{"compound": "NiI2(ads) on NiAl(110) with Al/Ni termination", "method": "rev-vdW-DF2", "shortest bond from adsorbate Ni to surface Al [Å]": 2.33, "shortest bond from adsorbate Ni to surface Ni [Å]": 2.61, "shortest bond from adsorbate I to surface Ni [Å]": 2.65, "Ni-I bond length within the adsorbate [Å]": 2.48}